DFT results

With PBEsol ΔSCF on r2SCAN geometries, we obtain for a H–P defect pair (H_i–P_Si) in β-trisilicon tetranitride (charge 0, atom: P with 3 N at 1.73 to 1.79 Å, part of the defect) (remark: such values missed their lab check, which had only other elements) a P 2p core-level shift with respect to P_Si in the +1 charge state of -2.55 eV.
Calculations on a phosphorus–indium divacancy (Vac_P–Vac_In) in indium(III) phosphide (InP) (charge 0, atom: P with 3 In at 2.52 to 2.54 Å, 2.2 Å from the defect) with r2SCAN ΔSCF (remark: such values missed their lab check, which had only other elements; one k-point can split like atoms by about 0.3 eV) yield a change in phosphorus 2p binding energy from its perfect-crystal value of -0.63 eV, an initial-state component of the phosphorus 2p XPS chemical shift, referenced to the defect-free host of -0.61 eV and a ΔEB(P 2p) due to final-state effects (vs. the pristine host) of -0.02 eV.
With r2SCAN ΔSCF, we obtain for Ge on Ga's site next to P on N's site in wurtzite GaN (P63mc) (charge +1, atom: P with 1 Ge at 2.18 Å and 3 Ga at 2.22 to 2.23 Å, part of the defect) (remark: such values missed their lab check, which had only other elements) a P 2p core-level shift with respect to P_Ga in the +2 charge state of -5.25 eV, an initial-state P 2p binding-energy shift with respect to the P_Ga defect with charge +2 of -4.79 eV and a final-state screening term in ΔEB(P 2p) relative to P_Ga(q = +2) of -0.46 eV.
With HSE06 ΔSCF on r2SCAN geometries, we obtain for a P–Mg defect pair (P_Si–Mg_Si) in alpha-quartz silicon dioxide (P3_221, #154) (charge -1, atom: P with 4 O at 1.47 to 1.56 Å, part of the defect) (remark: such values missed their lab check, which had only other elements) a P 2p core-level shift with respect to P_Si in the +1 charge state of -2.54 eV.